| Formula | System | Functional | Remark | Result |
|---|---|---|---|---|
| amorphous InGaZnO4 | O atom (neighbours Ga at 1.81 Å (which has 4 O), Zn at 1.96 Å (4 O), Zn at 1.96 Å (4 O); 2.81 Å from the defect) at an O vacancy (charge 0; the missing O was bonded to 1 In, 1 Ga and 2 Zn; nearest metals In at 1.7 Å, Ga at 1.7 Å, Zn at 2.4 Å, Zn at 2.8 Å and In at 3.6 Å) | HSE06 ΔSCF on r2SCAN geometries | not checked against measurements; a learned potential made the glass | oxygen 1s core-level binding energy minus its mean value in the film without defects -0.49 eV |
| gallium mononitride (GaN) | Mo substitutional on Ga, net spin 0 μB at charge +3 and 1 μB at charge +2 | HISS | - | offset ΔQ of the potential energy curve minima for charge states +3 and +2 1.31 amu^½ Å; maximum atomic displacement between charge states +3 and +2 0.08 Å |
| gaseous La(C11H17)3 (C11H17 has SMILES CCc1c(C)c(C)[c-](C)c1C) | from the crystal with space group P-1, 2 formula units per primitive cell | rev-vdW-DF2 | - | dipole moment 0.15 D; average La-C bond distance 2.919 Å |
| gas-phase ion-pair formation e⁻ + MoCl4(NEtMe) → MoCl3(NEtMe)⁺ + Cl⁻ + e⁻ | - | PBE0-D3(BJ)//ωB97X-D3(BJ) | not checked against measurements | thermochemical onset at 0 K 6.20 eV |